Calculated properties

orthorhombic WMoGe₂Si₂ (Amm2), (010) facet, 4.6 Å thick layer by r2SCAN+SOC (remark: doubtful: it includes the strain energy of another functional's geometry) → surface energy 1.94 J/m²
trigonal Ti₆NO₂ (P-31m), (11-20) facet, 10.2 Å thick layer by HSE06 hybrid DFT (remark: doubtful: it includes the strain energy of another functional's geometry) → surface energy 2.77 J/m²
tetragonal Ni₈Te (I4/mmm), (001) facet, 7.2 Å thick layer by vdW-DF2 (remark: doubtful: it includes the strain energy of another functional's geometry) → surface energy 1.03 J/m²
cubic Ti₂MnFe (Fm-3m), (110) facet, 8.3 Å thick layer by r2SCAN meta-GGA (remark: doubtful) → surface energy 2.08 J/m²
tetragonal TaSi₂C₃ (I-4m2), (100) facet, 9.5 Å thick layer by r2SCAN meta-GGA → surface energy 1.89 J/m²
HgBi2 (P-3m1), (10-10) surface, 3.9 Å film by r2SCAN+D3(BJ)+SOC → surface energy 0.36 J/m²
orthorhombic TaNbMo₂ (Cmm2), (100) facet, 9.5 Å thick layer by r2SCAN meta-GGA → surface energy 3.24 J/m²
monoclinic Sc₃PTe (P2₁/m), (010) facet, 7.8 Å thick layer by HSE06 hybrid DFT (remark: doubtful: it includes the strain energy of another functional's geometry) → surface energy 1.32 J/m²
monoclinic BaTiO₃ (C2/m), (001) facet, 6.0 Å thick layer by MACE-MPA-0 (machine-learned potential) → surface energy 0.81 J/m²
tetragonal RbMnSe₂ (I-4m2), (100) facet, 7.9 Å thick layer by vdW-DF-cx (remark: doubtful: it includes the strain energy of another functional's geometry) → surface energy 0.48 J/m²
tetragonal V₅Ir₄Pt (P4/mmm), (101) facet, 10.7 Å thick layer by optB88-vdW (remark: doubtful: it includes the strain energy of another functional's geometry) → surface energy 2.86 J/m²
rhombohedral CdZn₄Se₄Te (R3m), (11-20) facet, 4.1 Å thick layer by DFT (PBEsol) → surface energy 0.25 J/m²
NaNiO2 (P21/c), (010) surface, 13.5 Å film by r2SCAN meta-GGA → surface energy 1.19 J/m²
tetragonal Zr₂TiGa₂ (P4/mbm), (101) facet, 8.3 Å thick layer by HSE06 hybrid DFT (remark: doubtful: it includes the strain energy of another functional's geometry) → surface energy 2.19 J/m²
tetragonal Au₆CuIn₂ (P4₂/mnm), (001) facet, 6.0 Å thick layer by HISS (remark: doubtful: it includes the strain energy of another functional's geometry) → surface energy 1.05 J/m²
Ta2NbGe2 (P4/mbm), (100) surface, 6.8 Å film by vdW-DF2 → surface energy 1.58 J/m²
orthorhombic Ir₅Rh₄ (Immm), (001) facet, 22.8 Å thick layer by rev-vdW-DF2 (remark: doubtful: it includes the strain energy of another functional's geometry) → surface energy 3.29 J/m²
Cd2HgSeTe2 (Cm), (010) surface, 9.0 Å film by r2SCAN meta-GGA → surface energy 0.24 J/m²
tetragonal Hf₄Rh₃Zn (I4/mmm), (100) facet, 6.9 Å thick layer by r2SCAN+SOC (remark: doubtful: it includes the strain energy of another functional's geometry) → surface energy 1.65 J/m²
rhombohedral IrCo₂AgAl₄ (R-3m), (11-20) facet, 8.4 Å thick layer by DFT (PBEsol) → surface energy 1.65 J/m²
Ta4Ga2C (Pbam), (100) surface, 10.8 Å film by r2SCAN meta-GGA → surface energy 2.69 J/m²
hexagonal Zr₃IrGa₅ (P-62m), (10-10) facet, 5.7 Å thick layer by BEEF-vdW (remark: doubtful: it includes the strain energy of another functional's geometry) → surface energy 1.54 J/m²
Mg2Y3In (P-3m1), (11-20) surface, 10.6 Å film by SOGGA → surface energy 1.15 J/m²
Ti2Ge (I4/mcm), (101) surface, 15.6 Å film by SCAN+rVV10 (remark: doubtful: it includes the strain energy of another functional's geometry) → surface energy 2.22 J/m²
Co3Ni2Si5 (P4/mmm), (110) surface, 3.9 Å film by HISS (remark: doubtful: it includes the strain energy of another functional's geometry) → surface energy 1.14 J/m²
LaAu2GaSi (P4/nmm), (100) surface, 4.3 Å film by HSE06 hybrid DFT (remark: doubtful: it includes the strain energy of another functional's geometry) → surface energy 1.18 J/m²
cubic ScPdAuZn (F-43m), (110) facet, 11.3 Å thick layer by HSE06 hybrid DFT (remark: doubtful: it includes the strain energy of another functional's geometry) → surface energy 1.19 J/m²
tetragonal BaCaSb (P4/nmm), (101) facet, 12.9 Å thick layer by DFT (PBEsol) → surface energy 0.56 J/m²
monoclinic Zr₃MoC₂N₂ (Cm), (010) facet, 6.4 Å thick layer by r2SCAN+SOC (remark: doubtful: it includes the strain energy of another functional's geometry) → surface energy 2.75 J/m²
rhombohedral Sc₂In₃N₅ (R3m), (11-20) facet, 5.2 Å thick layer by PET-OMAD-S (machine-learned potential) → surface energy 1.51 J/m²
orthorhombic Sc₃NiZn₂ (Cmmm), (010) facet, 6.9 Å thick layer by MACE-MPA-0 (machine-learned potential) → surface energy 1.23 J/m²
monoclinic Ga₃Al₂As₃Sb₂ (Cm), (010) facet, 4.1 Å thick layer by HSE06 hybrid DFT → surface energy 0.50 J/m²